Computed values

When Sc$_{5}$Bi$_{4}$Te (space group I4/m, tetragonal) is calculated with r2SCAN+rVV10, the real part of the dielectric constant at a wavelength of 633 nm is 10 and the Im(ε) at 633 nm is 15. We ran r2SCAN+rVV10 on BiRhCl$_{6}$ (space group C2, monoclinic) and found that its hole mass m$_{h}$ at 5 degrees from [101] is 2.2 m_0, its effective mass of holes in the [10$\bar{1}$] direction is 3.1 m_0 and its effective mass of holes in the b direction is 5.4 m_0. We ran r²SCAN on Ba$_{2}$Pt$_{4}$Ga$_{3}$Ge (space group P$\bar{4}$m2, tetragonal) and found that its CIELAB lightness L* is 83, its a* (CIELAB colour) is -3, its b* coordinate in CIELAB colour space is 18 and its CIELAB chroma C* is 18. We ran r2SCAN+rVV10 on Rb$_{3}$NaTe$_{2}$ (space group Ibam, orthorhombic) and found that its electron band mass is 0.27 m_0. We ran r²SCAN on TmAl$_{3}$C$_{3}$ (space group P6$_{3}$/mmc, hexagonal) (remark: 4f levels left out) and found that its E above hull is 0.0 meV atom⁻¹ and its density is 5.55 g cm⁻³. When ScMg2Zn6 (space group P6/mmm) is calculated with r²SCAN (remark: metallic, and in good metals electrons carry most of the heat), the Pugh's ductility index (B/G) is 1.94, the longitudinal speed of sound is 4.75 km/s, the speed of sound (transverse waves) is 2.62 km/s, the mean sound speed is 2.92 km/s, the θ$_{D}$ is 341 K and the amorphous limit of the lattice thermal conductivity is 0.85 W/mK. We ran r2SCAN+rVV10 on Lu$_{2}$GeI$_{2}$ (space group R$\bar{3}$m, rhombohedral) and found that its V/N is 30.6 Å³ per atom. We ran r²SCAN on PdAu$_{6}$Al$_{2}$ (space group C2/m, monoclinic) and found that its electronic density of states N(E$_{F}$) with SO coupling is 0.26 per eV per atom. We ran r²SCAN on La$_{2}$PdPtSn$_{4}$ (space group Amm2, orthorhombic) and found that its CIELAB lightness L* is 75, its a* (CIELAB colour) is 2, its b* coordinate in CIELAB colour space is 0.00 and its CIELAB chroma C* is 2. We ran r2SCAN+SOC on RbTlRuBr$_{6}$ (space group P312, trigonal) and found that its spin-splitting energy ΔE (VB) is 67 meV, its valence-band spin-splitting coefficient α is 0.37 eV Å, its SOC-induced conduction-band spin splitting is 29 meV and its conduction-band spin-splitting coefficient α is 0.20 eV Å. When MnAl2Si (space group P63/mmc) is calculated with r²SCAN, the plasma frequency is 3.08 eV, the √⟨v_F²⟩ is 4.04 ×10⁵ m/s, the resistivity–mean free path product (ρλ) is 21.7 ×10⁻¹⁶ Ω m², the minimum plasma energy ħω_p is 1.91 eV, the largest principal value of ω$_{p}$ is 3.52 eV and the ρ × λ (best axis) is 17.0 ×10⁻¹⁶ Ω m². We ran r²SCAN on Y$_{4}$Rh$_{2}$Pd (space group R$\bar{3}$m, rhombohedral) and found that its hyperbolic window width is 0.00 eV and its ⟨ε$_{2}$^inter⟩ (800–2500 nm) is 27.